DFT results

HSE06 gives Sr2GeCl6 [P21/c] a calculated E_g (direct) of 4.67 eV and a calculated band-gap energy (incl. SOC) of 4.55 eV. r2SCAN+rVV10 gives C₂₈H₃₆S₂ [P1̄, No. 2] a C 2p orbital occupancy per atom of 3.2, a carbon 2p band centre (filled states only, valence band top at zero) of -5.38 eV, a H 1s orbital occupancy per atom of 0.7, a hydrogen 1s band centre (filled states only, valence band top at zero) of -5.30 eV, a S 3p orbital occupancy per atom of 3.9 and a sulfur 3p band centre (filled states only, valence band top at zero) of -3.82 eV. r2SCAN predicts that MnTa₆C₃S₆ [C2/m, No. 12] has a highest spin moment in any atom-centred sphere of 4.21 μ_B. r2SCAN predicts that Y₁₀RhAl₃ [P6₃/mmc, No. 194] has a principal component of the electric field gradient at the rhodium site of 15.5 ×10²¹ V/m², a (V_xx − V_yy)/V_zz at the Rh site of 0.00, a principal component of the electric field gradient at the aluminum site of -1.42 ×10²¹ V/m², a (V_xx − V_yy)/V_zz at the Al site of 0.64, an Al quadrupolar coupling magnitude of 5.04 MHz and a position of the highest-frequency peak in the aluminum NQR spectrum of 1.41 MHz. r2SCAN gives La4GaSiN [Cmcm] a L* (CIELAB colour) of 73, a color coordinate a* of -1, a b* coordinate in CIELAB colour space of 2 and a CIE 1976 a,b chroma of 2. r2SCAN predicts that Y₂FeIrSi₂ [P4̄m2, No. 115] has a V/N of 18.4 A^3/atom. r2SCAN predicts that Cu2MnSnTe2S2 [C2] has an antiferromagnetic-to-paramagnetic transition temperature of 27 K, a mean-field estimate of the ordering temperature of 40 K, a paramagnetic Curie temperature θ_p of -67 K and a total magnon bandwidth W_mag of 5.5 meV. r2SCAN+rVV10 gives AgTa2S4 [P-3m1] an electronic DOS at the Fermi energy of 0.32 per eV per atom. r2SCAN predicts that PaSc₃Tc₃ [R3m, No. 160] has an average partial charge on protactinium by Bader partitioning of 0.59 e, an average partial charge on scandium by Bader partitioning of 1.41 e and an average partial charge on technetium by Bader partitioning of -1.60 e. r2SCAN gives Ca₄Pd₃Ag₂ [C2/m, No. 12] an optical dielectric constant (real part, 633 nm) of -7.0 and an imaginary part of the dielectric function at 633 nm of 11. r2SCAN gives La2BiRhO6 [P21/c] a principal component of the electric field gradient at the lanthanum site of -14.1 ×10²¹ V/m², a (V_xx − V_yy)/V_zz at the La site of 0.48, a La quadrupolar coupling magnitude of 70.4 MHz, a position of the highest-frequency peak in the lanthanum NQR spectrum of 14.7 MHz, a principal component of the electric field gradient at the bismuth site of 6.52 ×10²¹ V/m² and a (V_xx − V_yy)/V_zz at the Bi site of 0.99. r2SCAN+U gives Rb₂LiTiF₆ [Immm, No. 71] an electron effective mass along the a axis of 12 m_0 and an electron mass parallel to the b-axis of 29 m_0. r2SCAN+rVV10 predicts that TlAuTc₂O₈ [C2/m, No. 12] has a formation enthalpy of -1.19 eV per atom. r2SCAN predicts that YCoC₂ [Cmcm, No. 63] has a mean imaginary dielectric constant ε₂ due to interband transitions at wavelengths of 800 to 2500 nm of 25. r2SCAN gives Y₅Ge₄ [Cmce, No. 64] an elastic modulus c44 of 14.0 GPa, an elastic modulus c55 of 52.6 GPa and an elastic modulus c66 of 7.0 GPa. r2SCAN+rVV10 gives C₁₁H₁₂OS₂ [P1̄, No. 2] a S 3p orbital occupancy per atom of 4.1 and a sulfur 3p band centre (filled states only, valence band top at zero) of -2.19 eV. r2SCAN predicts that Cs2Au2P2S6 [C2/m] has a r2SCAN gap without SOC of 2.07 eV. r2SCAN+U predicts that RbCe₂Br₈ [P1̄, No. 2] has an average partial charge on rubidium by Bader partitioning of 0.90 e, an average partial charge on cerium by Bader partitioning of 2.07 e and an average partial charge on bromine by Bader partitioning of -0.63 e. r2SCAN gives DyCo(CN)₆ [P6₃/mmc, No. 194] a closest C–N contact distance of 1.16 Å, a closest Co–C contact distance of 1.87 Å and a closest Dy–N contact distance of 2.35 Å. r2SCAN gives CaPtZn₃ [Cmcm, No. 63] an average partial charge on calcium by Bader partitioning of 1.45 e, an average partial charge on platinum by Bader partitioning of -1.43 e and an average partial charge on zinc by Bader partitioning of -0.01 e. r2SCAN gives Y₃CoPd [P2₁/m, No. 11] a formation enthalpy of -0.39 eV per atom. r2SCAN+U predicts that Mg₆ZnCrO₈ [P4/mmm, No. 123] has a L* (CIELAB colour) of 27, a color coordinate a* of 0.00, a b* coordinate in CIELAB colour space of -7 and a CIE 1976 a,b chroma of 7. r2SCAN+rVV10 predicts that C₁₉H₂₀O [Cmc2₁, No. 36] has a m*_DOS (electrons) of 17 m_0, a 300 K effective density of conduction-band states N_C of 1.7e+21 per cm³, an E_CB2 − E_CB1 of 0.00 eV, a density of states effective mass of holes of 27 m_0, an effective density of states in the valence band at 300 K of 3.5e+21 per cm³ and a splitting of the top two valence bands of 0.00 eV. r2SCAN gives YCu₃Te₃ [Pnnm, No. 58] an Y 4d orbital occupancy per atom of 2.1, a Cu 3d orbital occupancy per atom of 9.8, a copper 3d band centre (filled states only, valence band top at zero) of -2.87 eV, a Te 5s orbital occupancy per atom of 1.7, a tellurium 5s band centre (filled states only, valence band top at zero) of -12.03 eV and a Te 5p orbital occupancy per atom of 4.7.